Simulation summary

| Compound | Symmetry | System | Theory | Computed electronic band gap [eV] |
|---|---|---|---|---|
| AlCuNi3Si3 | Pmm2 | - | r²SCAN | 0.00 |
| RhTeY | F-43m | start: r²SCAN | GW (G0W0@r2SCAN) | 0.75 |